Calculated properties

We ran DFT-r2SCAN on tetragonal In2SbAs (space group I-42m) and found that its ΔE relative to the P-4m2 ordered structure (33% unlike pairs) is -2.780 meV per atom.